First-principles data

Cu [Fm-3m], ordered alloy with Ir substituting for 1 of 16 Cu atoms, neutral Cu15Ir cell of symmetry Im-3m, in tension along [110], other stresses relaxed | GGA-PBEsol | Cauchy stress at 1% tensile strain: 1.54 GPa | Cauchy stress at 2.5% tensile strain: 3.43 GPa | Cauchy stress at 5% tensile strain: 5.32 GPa | Cauchy stress at 6.2% tensile strain: 5.78 GPa | Cauchy stress at 7.5% tensile strain: 5.89 GPa | Cauchy stress at 8.1% tensile strain: 5.86 GPa
Q³ α-cristobalite SiO2(101) surface (4.9 SiOH nm⁻²), band of the C-N stretch of N bonded to C and Mo (mixed with the rock of CH3 bonded to C; skeletal bend at C bonded to three C and N; the lower in wavenumber of 2 such; one mode per cell) at the reacting site after the step O-H* + Mo(NtBu)2(NMe2)2 → O-Mo(NtBu)2(NMe2)* + HNMe2, 1.6 nm² cell | rev-vdW-DF2 (remark: the product may have lower forms) | average interatomic distance in the bonds that stretch: 1.457 Å